First-principles data

Calculations on Li2FCl (P3m1) with RPBE (remark: doubtful: it includes the strain energy of another functional's geometry) yield a formation energy per atom of -2.25 eV/atom.
With PBEsol, we obtain for CaMgCo4S8 (F-43m) a formation energy per atom of -0.74 eV/atom.